DFT results

Compound, Space group, System, Method, Remark, Result
Cd2HgSe3, R3, "Zn at the Cd position (Zn_Cd) (site 2 of 2), substituted fraction x = 1/8", HSE06, -, calculated widest DOS gap near the Fermi level E_F 0.915 eV; calculated gap between the highest occupied and lowest unoccupied levels 0.915 eV
Cs2SnCl3Br, I4mm, "In at the Sn position (In_Sn), substituted fraction x = 1/5", vdW-DF2, doubtful, M_tot per cell 0.000 Bohr magnetons; maximum local spin moment 0.000 Bohr magnetons
NpAsS, P4/nmm, -, HSE06, -, calculated bandgap energy 0.00 eV
Pt7Al, Fm-3m, "neutral missing Pt atom (V_Pt) (next to 2 Al and 10 Pt), 32-atom cell, Al-rich growth conditions", vdW-DF-cx, doubtful: it includes the strain energy of another functional's geometry, energy of formation 1.09 eV
(11-20) HfAuZn4 surface, P6/mmm, 6.4 Å thin film, HISS, doubtful: it includes the strain energy of another functional's geometry, E_surf 1.36 J/m^2
PdAuIn4, P4/mmm, "neutral Pd-on-Au antisite (Pd_Au), 24 atoms per supercell", r2SCAN, -, average nearest-neighbor outward relaxation at the defect site -0.060 Å; max. displacement of host atoms 0.060 Å
ScZrN2, R-3m, "C at the N position (C_N), substituted fraction x = 1/14", LDA, doubtful: it includes the strain energy of another functional's geometry, substitutional energy 2.86 eV
In4Al2N3P3, Cm, -, HSEsol, -, density of states within about 0.4 eV of the Fermi energy 0.064 states/eV per atom
Ga3AlN4, Pmm2, "Si substituting for N (next to 1 Al and 3 Ga), 1 in 16", HSE06, -, calculated gap between the highest occupied and lowest unoccupied levels 0.845 eV; M_tot per cell 1 Bohr magnetons; maximum local spin moment 0.245 Bohr magnetons
Pd2Ge3, Pnma, -, optB88-vdW, doubtful: it includes the strain energy of another functional's geometry, formation energy per atom -0.20 eV/atom
Ru4SeCl9Br2, P1, intermediate pair configuration, HSE06+D3(BJ), -, density of states within about 0.4 eV of the Fermi energy 0.227 states/eV per atom
LaNiGe2, Pnma, "(001) surface, 15.7 Å film", PBEsol, -, density of states within about 0.2 eV of the Fermi energy 0.547 states/eV per atom
Cu2CdSnS2Se2, C2, "Ga at the Sn position (Ga_Sn), substituted fraction x = 1/4", r2SCAN+rVV10, -, calculated widest DOS gap near the Fermi level E_F 0.299 eV; calculated gap between the highest occupied and lowest unoccupied levels 0.000 eV
chalcopyrite MgGeAs2, -, "Cl at the As position (Cl_As), substituted fraction x = 1/16", LDA, -, M_tot per cell 0.008 Bohr magnetons; maximum local spin moment 0.001 Bohr magnetons
KMgSbCl6, P312, -, r2SCAN+D3(BJ), -, formation energy per atom -1.72 eV/atom
Fe3Ga, Pm-3n, "neutral missing Ga atom (V_Ga), 32-atom cell, Ga-rich growth conditions", vdW-DF2, doubtful: it includes the strain energy of another functional's geometry, energy of formation 1.72 eV
SnSe5, C2/m, "freestanding sheet, number of layers: 4", LDA, -, electron affinity χ 5.59 eV
Rb2NaP, P63/mmc, -, HSE06, doubtful: it includes the strain energy of another functional's geometry, formation energy per atom -0.24 eV/atom
Y2Pd4Ga3Ge, P-4m2, "neutral Y-on-Pd antisite (Y_Pd) (site 1 of 3), 30-atom supercell, referenced to the pure elements", r2SCAN, -, energy of formation 1.46 eV
(100) Al2PAs surface, Pmn21, 3.9 Å thin film, PBEsol+D3(BJ), doubtful: it includes the strain energy of another functional's geometry, E_surf 0.99 J/m^2
kappa-phase Zr9Mo4O3, -, "S at the O position (S_O), substituted fraction x = 1/6", r2SCAN, -, density of states within about 0.4 eV of the Fermi energy 0.641 states/eV per atom
Pd3Pb2Se2, R-3m, "Sn at the Pb position (Sn_Pb) (6-fold site), substituted fraction x = 1/8", HSE06, doubtful: it includes the strain energy of another functional's geometry, substitutional energy 0.10 eV
Ti2Pt3Zn2, R-3m, "(0001) surface, 13.2 Å film", optB88-vdW, -, density of states within about 0.2 eV of the Fermi energy 0.490 states/eV per atom
In2Ga5P2As5, Imm2, "neutral missing As atom (V_As) (site 5 of 5), 28-atom supercell, referenced to the pure elements", r2SCAN, -, energy of formation 3.21 eV